DFT-r2SCAN predicts that a Zn atom (bonded to 4 O; 3.89 Å from the defect) at an O vacancy (charge 0; the missing O was bonded to 3 In; nearest metals In at 1.8 Å, In at 1.9 Å, In at 2.5 Å, In at 3.2 Å and Zn at 3.5 Å) in amorphous In-Ga-Zn oxide (In:Ga:Zn = 2:1:2) (remark: not checked against measurements; a learned potential made the glass; with the core hole its sign may differ) has a Zn 1s binding energy shift without final-state effects, relative to the Zn average in the defect-free film of -0.16 eV and a Zn 1s binding energy shift without final-state effects, relative to the same atom in the absence of the defect of -0.01 eV.
rev-vdW-DF2 gives CH₃N(CH₂)NH₂ on Cu(111) (remark: this method missed its lab check) a formation energy referenced to gas-phase CH₄, NH₃ and H₂ of 3.27 eV.
PBEsol (partly with r2SCAN force constants) + T-matrix and Boltzmann transport gives Al on C's site in 4H-SiC (P63mc) (4H polytype, hexagonal (h) C site, charge +1, 2 unpaired electrons, no free-carrier scattering, 1e20 defects/cm³, 300 K, relaxation-time approximation) (remark: the same calculation in r2SCAN missed its lab check on dopants that give free carriers; the defect's scattering is probably a little low; leaves out scattering by the defect's spin or reorientation; from a small supercell, whose images affect the defect strongly; sensitive to a small gap between the defect's levels) a 50% accumulation frequency of the lattice thermal conductivity of 2.3 THz and a phonon mean free path (MFP) at which cumulative κ reaches 50% of the total of 1600 nm.
DFT-HSE06 gives an O vacancy (charge +1; the missing O was bonded to 3 Ga; nearest metals Ga at 1.7 Å, Ga at 2.3 Å, Ga at 3.1 Å, Ga at 3.3 Å and Ga at 3.6 Å) in amorphous Ga₂O₃ (a-Ga₂O₃) (remark: not checked against measurements; a learned potential made the glass) a ΔE vs. the mean of the q+1 and q−1 charge states (state q never stable if ΔE > 0) of 0.83 eV.